{"compound": "MnFeGe4", "space_group": "I422", "system": "(100) surface, 5.8 Å film", "method": "PBEsol", "average distance from each atom to its closest neighbor [angstrom]": 2.412, "z_max − z_min of the slab's atomic positions [angstrom]": 4.279, "shortest nearest-neighbor distance [angstrom]": 2.394}
{"compound": "orthorhombic NiZrSi₂(100) surface", "space_group": "Pmn2₁", "system": "7.7 Å thin film", "method": "PBEsol", "average distance from each atom to its closest neighbor [angstrom]": 2.409, "z_max − z_min of the slab's atomic positions [angstrom]": 6.028, "shortest nearest-neighbor distance [angstrom]": 2.281}
{"compound": "SrBiS2F", "space_group": "P4/nmm", "system": "sheet, 2 layers", "method": "r2SCAN+D3(BJ)", "average distance from each atom to its closest neighbor [angstrom]": 2.552, "thickness between the outermost atoms [angstrom]": 24.70, "average spacing between neighboring layers [angstrom]": 13.94}
{"compound": "tetragonal ZnCdPt₂(110) surface", "space_group": "P4/mmm", "system": "8.2 Å thin film", "method": "r2SCAN", "average distance from each atom to its closest neighbor [angstrom]": 2.658, "z_max − z_min of the slab's atomic positions [angstrom]": 6.661, "shortest nearest-neighbor distance [angstrom]": 2.565}
{"compound": "trigonal Al₂InP₂As(11-20) surface", "space_group": "P3m1", "system": "6.0 Å thin film", "method": "PBEsol", "average distance from each atom to its closest neighbor [angstrom]": 2.394, "z_max − z_min of the slab's atomic positions [angstrom]": 4.636, "shortest nearest-neighbor distance [angstrom]": 2.332}
{"compound": "cubic Sn₂Ir(111) surface", "space_group": "Fm-3m", "system": "3.7 Å thin film", "method": "PBEsol", "average distance from each atom to its closest neighbor [angstrom]": 2.724, "z_max − z_min of the slab's atomic positions [angstrom]": 1.681, "shortest nearest-neighbor distance [angstrom]": 2.724}
{"compound": "cubic magnesium germanide(111) surface", "system": "11.0 Å thin film", "method": "PBEsol", "average distance from each atom to its closest neighbor [angstrom]": 2.720, "z_max − z_min of the slab's atomic positions [angstrom]": 8.835, "shortest nearest-neighbor distance [angstrom]": 2.684}
{"compound": "rutile vanadium dioxide(100) surface", "system": "4.5 Å thin film", "method": "LDA", "average distance from each atom to its closest neighbor [angstrom]": 1.770, "z_max − z_min of the slab's atomic positions [angstrom]": 4.187, "shortest nearest-neighbor distance [angstrom]": 1.767}
{"compound": "bcc chromium metal(110) surface", "system": "6.0 Å thin film", "method": "PBEsol", "remark": "doubtful", "average distance from each atom to its closest neighbor [angstrom]": 2.389, "z_max − z_min of the slab's atomic positions [angstrom]": 3.860, "shortest nearest-neighbor distance [angstrom]": 2.389}
{"compound": "AuCuSn2", "space_group": "P-3m1", "system": "(11-20) surface, 4.3 Å film", "method": "PBE", "average distance from each atom to its closest neighbor [angstrom]": 2.644, "z_max − z_min of the slab's atomic positions [angstrom]": 2.459, "shortest nearest-neighbor distance [angstrom]": 2.634}
{"compound": "Ni2Ge", "space_group": "P63/mmc", "system": "(11-20) surface, 6.0 Å film", "method": "PBEsol", "average distance from each atom to its closest neighbor [angstrom]": 2.383, "z_max − z_min of the slab's atomic positions [angstrom]": 4.344, "shortest nearest-neighbor distance [angstrom]": 2.327}
{"compound": "orthorhombic AlGaAs₂(100) surface", "space_group": "Pmn2₁", "system": "4.0 Å thin film", "method": "r2SCAN", "average distance from each atom to its closest neighbor [angstrom]": 2.386, "z_max − z_min of the slab's atomic positions [angstrom]": 2.462, "shortest nearest-neighbor distance [angstrom]": 2.385}
{"compound": "FeB-type YNi", "space_group": "Pnma", "system": "(010) surface, 8.1 Å film", "method": "PBEsol", "average distance from each atom to its closest neighbor [angstrom]": 2.545, "z_max − z_min of the slab's atomic positions [angstrom]": 6.010, "shortest nearest-neighbor distance [angstrom]": 2.348}
{"compound": "cubic rubidium fluorosilicate(110) surface", "space_group": "Fm-3m", "system": "9.1 Å thin film", "method": "r2SCAN", "average distance from each atom to its closest neighbor [angstrom]": 1.968, "z_max − z_min of the slab's atomic positions [angstrom]": 8.207, "shortest nearest-neighbor distance [angstrom]": 1.680}
{"compound": "cubic Ru₂TaTi(110) surface", "space_group": "Fm-3m", "system": "6.6 Å thin film", "method": "PBEsol", "average distance from each atom to its closest neighbor [angstrom]": 2.620, "z_max − z_min of the slab's atomic positions [angstrom]": 4.510, "shortest nearest-neighbor distance [angstrom]": 2.552}
{"compound": "1T-titanium diselenide", "system": "nanosheet, 1-layer", "method": "r2SCAN+D3(BJ)", "average distance from each atom to its closest neighbor [angstrom]": 2.550, "thickness between the outermost atoms [angstrom]": 3.053, "a-axis length [angstrom]": 3.539}
{"compound": "tetragonal NiAgCaP₂(100) surface", "space_group": "I-4m2", "system": "8.1 Å thin film", "method": "PBEsol", "average distance from each atom to its closest neighbor [angstrom]": 2.380, "z_max − z_min of the slab's atomic positions [angstrom]": 6.833, "shortest nearest-neighbor distance [angstrom]": 2.187}
{"compound": "trigonal Cu₂Co(0001) surface", "space_group": "P-3m1", "system": "12.7 Å thin film", "method": "PBE", "average distance from each atom to its closest neighbor [angstrom]": 2.520, "z_max − z_min of the slab's atomic positions [angstrom]": 10.50, "shortest nearest-neighbor distance [angstrom]": 2.520}
{"compound": "scandium monosulfide", "system": "(110) thin film, thickness of about 9 Å, with substitution of the outermost Sc by Pb", "method": "PBEsol", "average distance from each atom to its closest neighbor [angstrom]": 2.593, "thickness between the outermost atoms [angstrom]": 9.367, "nearest-neighbour distance from a substitution site to the rest of the slab [angstrom]": 2.785}
{"compound": "HfTiTeSe3", "system": "sheet", "method": "PBE", "average distance from each atom to its closest neighbor [angstrom]": 2.637, "thickness between the outermost atoms [angstrom]": 3.445, "a-axis length [angstrom]": 3.694, "unit-cell edge length b [angstrom]": 6.434, "mean separation ⟨d⟩ between selenium and its 3 closest neighbors [angstrom]": 2.618, "mean separation ⟨d⟩ between tellurium and its 3 closest neighbors [angstrom]": 2.877}
{"compound": "rhombohedral vanadium disulfide", "space_group": "R-3m", "system": "nanosheet, 1-layer", "method": "PBE+D3(BJ)", "average distance from each atom to its closest neighbor [angstrom]": 2.338, "thickness between the outermost atoms [angstrom]": 2.955, "a-axis length [angstrom]": 3.138}
{"compound": "rhombohedral Sn₂Pd₂TaSc(11-20) surface", "space_group": "R3m", "system": "4.5 Å thin film", "method": "PBE", "average distance from each atom to its closest neighbor [angstrom]": 2.629, "z_max − z_min of the slab's atomic positions [angstrom]": 2.566, "shortest nearest-neighbor distance [angstrom]": 2.551}
{"compound": "tetragonal NiCoSi₄(100) surface", "space_group": "P4/nmm", "system": "7.5 Å thin film", "method": "PBEsol", "average distance from each atom to its closest neighbor [angstrom]": 2.294, "z_max − z_min of the slab's atomic positions [angstrom]": 5.789, "shortest nearest-neighbor distance [angstrom]": 2.250}
{"compound": "W2GeSi3", "space_group": "Amm2", "system": "(010) surface, 6.9 Å film", "method": "PBEsol", "average distance from each atom to its closest neighbor [angstrom]": 2.532, "z_max − z_min of the slab's atomic positions [angstrom]": 5.068, "shortest nearest-neighbor distance [angstrom]": 2.465}